We ran PBEsol on ordered Ge₀.₅Si₀.₅O₂ [Cmmm] (+2% equibiaxial strain in (001), other strain components zero) and found that its conduction-band effective mass is 0.32 m_e.
When caustic soda (NaOH) [Pbcm] is calculated with PBEsol, the conduction-band effective mass is 0.43 m_e.
We ran PBE on ordered Mg₀.₅Zn₀.₅Al₂O₄ [F4̄3m] and found that its conduction-band effective mass is 0.35 m_e.
When YTaCl₈ [P2] is calculated with PBEsol (remark: doubtful), the conduction-band effective mass is 2.42 m_e.
When Mg2SnS3 [Immm] is calculated with PBEsol, the conduction-band effective mass is 0.39 m_e.
When CuScF₄ [R3̄m] is calculated with PBEsol, the conduction-band effective mass is 0.60 m_e.
When Ta2O5 [Pmmn] (+1% biaxial strain in the (100) plane) is calculated with PBEsol, the conduction-band effective mass is 0.45 m_e.
When a nanosheet of ordered W₀.₂₅Mo₀.₇₅S₂ (uniaxial Δa/a0 = +3%, with a the shortest lattice vector) is calculated with GFN1-xTB (tight binding), the conduction-band effective mass is 0.50 m_e.
When CsCNS [Pnma] (sheared by +3.6% between the [010] and [001] axes) is calculated with r²SCAN+rVV10, the conduction-band effective mass is 0.86 m_e.
We ran r²SCAN on Ba2ZrTiO6 [P4/mmm] (-1.5% biaxial strain in the (110) plane) (remark: doubtful: the result may have an error that comes from the set-up or the analysis) and found that its conduction-band effective mass is 0.69 m_e.
When ordered Hf₀.₅Zr₀.₅Cl₄ [P1̄] (-3.6% equibiaxial strain in (100), other strain components zero) is calculated with optB88-vdW, the conduction-band effective mass is 2.94 m_e.
We ran LDA on ScGaN2 [R-3m] (-3% uniaxial strain along [11-20]) and found that its conduction-band effective mass is 0.48 m_e.